Formula & Space group & System & measured & Method & Result \\
\hline
LiCuFe₂O₄ & Pm & - & - & r2SCAN+U & calculated density 4.51 g/cc; E_compound − E_competing phases 82 meV/atom \\
Ca₂MnRuO₆ & P2₁/c & - & - & r2SCAN+U & calculated density 4.96 g/cc; E_compound − E_competing phases -14 meV/atom; electronic DOS g(EF) 0.12 per eV per atom \\
MgCoN & P4₂/mmc & - & - & r2SCAN & calculated density 4.42 g/cc; cohesive energy 4.07 eV per atom; electronic DOS g(EF) 0.23 per eV per atom \\
In2Se3 & I41/amd & - & In2Se3 (phase not stated): density 5.7 g/cm³, cohesive energy 3.05 eV per atom (heats of formation) & r2SCAN+rVV10 & calculated density 5.71 g/cc; cohesive energy 3.35 eV per atom \\
CaF2-type UN₂ & - & no spin & UN2 (cubic, Fm-3m): density 11.73 g/cm³ (theoretical (full) density) & r2SCAN+U & calculated density 12.08 g/cc \\
wolframite-type FeWO₄ & - & - & density 7.55 g/cm³ (ferberite, from X-ray cell) & r2SCAN+U & calculated density 7.46 g/cc \\
LiMnRuBr₆ & P312 & - & - & r2SCAN+U & calculated density 4.35 g/cc; E_compound − E_competing phases 7 meV/atom \\
Mo₃As & Pm3̄n & - & - & r2SCAN & calculated density 10.03 g/cc; E_compound − E_competing phases 162 meV/atom; cohesive energy 4.96 eV per atom; electronic DOS g(EF) 0.57 per eV per atom \\
Ni₃BeSi₄ & R3m & - & - & r2SCAN & calculated density 5.14 g/cc; E_compound − E_competing phases 96 meV/atom; cohesive energy 4.89 eV per atom; electronic DOS g(EF) 0.18 per eV per atom \\
NaCo₂CrS₄ & R3̄m & - & - & r2SCAN & calculated density 3.71 g/cc; E_compound − E_competing phases 36 meV/atom; cohesive energy 4.08 eV per atom \\
Pb7Cu2O8Br2 & Cm & - & - & r2SCAN+rVV10 & calculated density 8.05 g/cc; E_compound − E_competing phases 71 meV/atom; cohesive energy 4.03 eV per atom \\
Cs₄Fe₄O₇F₂ & P321 & - & - & r2SCAN & calculated density 4.14 g/cc; E_compound − E_competing phases 16 meV/atom; cohesive energy 4.52 eV per atom \\